{"formula": "Pd5AgZn4", "sg": "P4/mmm", "xc": "MACE-MPA-0 (machine-learned potential)", "lowest q = 0 optical phonon frequency ν_opt (minus sign if imaginary) [cm^-1]": 49.22}
{"formula": "rhombohedral YAlCO", "sg": "R-3m", "xc": "PBEsol", "lowest q = 0 optical phonon frequency ν_opt (minus sign if imaginary) [cm^-1]": 105.8}
{"formula": "Sc3Ir2Zn", "sg": "P4/mmm", "xc": "PET-OMAD-S (machine-learned potential)", "lowest q = 0 optical phonon frequency ν_opt (minus sign if imaginary) [cm^-1]": 83.75}
{"formula": "Mg3Y2Co2", "sg": "Cmmm", "xc": "PET-OMat-S (machine-learned potential)", "lowest q = 0 optical phonon frequency ν_opt (minus sign if imaginary) [cm^-1]": 93.89}
{"formula": "rhombohedral Sc4C2F", "sg": "R-3m", "xc": "r²SCAN", "lowest q = 0 optical phonon frequency ν_opt (minus sign if imaginary) [cm^-1]": 51.08}
{"formula": "trigonal Mg3RhCu2", "sg": "P-3m1", "xc": "PBEsol", "lowest q = 0 optical phonon frequency ν_opt (minus sign if imaginary) [cm^-1]": 91.58}
{"formula": "tetragonal In8Al", "sg": "I4/mmm", "xc": "PBEsol", "lowest q = 0 optical phonon frequency ν_opt (minus sign if imaginary) [cm^-1]": 23.92}
{"formula": "ZrSnS2Se2", "sg": "Pmn21", "xc": "PET-OMat-S+D3(BJ) (machine-learned potential)", "lowest q = 0 optical phonon frequency ν_opt (minus sign if imaginary) [cm^-1]": 24.22}
{"formula": "hexagonal ScIrGa", "sg": "P-62m", "xc": "PET-OMat-S (machine-learned potential)", "lowest q = 0 optical phonon frequency ν_opt (minus sign if imaginary) [cm^-1]": 74.25}
{"formula": "hexagonal Sc3Ru2IrAl3", "sg": "P-62m", "xc": "PET-OMat-S (machine-learned potential)", "lowest q = 0 optical phonon frequency ν_opt (minus sign if imaginary) [cm^-1]": 103.4}
{"formula": "Ag3Zn3Al", "sg": "P63/m", "xc": "PBEsol", "lowest q = 0 optical phonon frequency ν_opt (minus sign if imaginary) [cm^-1]": 60.47}
{"formula": "monoclinic InSb5Se4Te5", "sg": "Cm", "xc": "MACE-MPA-0+D3(BJ) (machine-learned potential)", "lowest q = 0 optical phonon frequency ν_opt (minus sign if imaginary) [cm^-1]": 35.64}
{"formula": "orthorhombic ZrTa5Mo6", "sg": "Immm", "xc": "PET-OMat-S (machine-learned potential)", "lowest q = 0 optical phonon frequency ν_opt (minus sign if imaginary) [cm^-1]": 104.5}
{"formula": "monoclinic BeTlCl3", "sg": "C2/m", "xc": "PBEsol", "lowest q = 0 optical phonon frequency ν_opt (minus sign if imaginary) [cm^-1]": 27.23}
{"formula": "orthorhombic La2CuSn6", "sg": "Amm2", "xc": "PBEsol", "lowest q = 0 optical phonon frequency ν_opt (minus sign if imaginary) [cm^-1]": 38.28}
{"formula": "tetragonal Ta2MoGa2", "sg": "P4/mbm", "xc": "PBEsol", "lowest q = 0 optical phonon frequency ν_opt (minus sign if imaginary) [cm^-1]": 55.19}
{"formula": "Mo8Cr", "sg": "I4/mmm", "xc": "PBEsol", "lowest q = 0 optical phonon frequency ν_opt (minus sign if imaginary) [cm^-1]": 145.8}
{"formula": "tetragonal Li2RaGeSe4", "sg": "I-42m", "xc": "PBEsol", "lowest q = 0 optical phonon frequency ν_opt (minus sign if imaginary) [cm^-1]": 52.34}
{"formula": "rhombohedral CdPbO3", "sg": "R-3", "xc": "PBEsol", "lowest q = 0 optical phonon frequency ν_opt (minus sign if imaginary) [cm^-1]": 86.15}
{"formula": "trigonal Au2Cu2Sn3Bi", "sg": "P3m1", "xc": "PET-MAD-S 1.6 (machine-learned potential)", "lowest q = 0 optical phonon frequency ν_opt (minus sign if imaginary) [cm^-1]": 41.09}
{"formula": "orthorhombic LaFe2PN", "sg": "Cmcm", "xc": "SevenNet-l3i5 (machine-learned potential)", "lowest q = 0 optical phonon frequency ν_opt (minus sign if imaginary) [cm^-1]": 94.83}
{"formula": "trigonal RbHgBiBr6", "sg": "P312", "xc": "PBEsol", "lowest q = 0 optical phonon frequency ν_opt (minus sign if imaginary) [cm^-1]": 18.49}
{"formula": "orthorhombic FePd5", "sg": "Cmmm", "xc": "PBEsol", "lowest q = 0 optical phonon frequency ν_opt (minus sign if imaginary) [cm^-1]": 127.8}
{"formula": "trigonal CaMg2P2O8", "sg": "P-3", "xc": "PBEsol", "lowest q = 0 optical phonon frequency ν_opt (minus sign if imaginary) [cm^-1]": 80.12}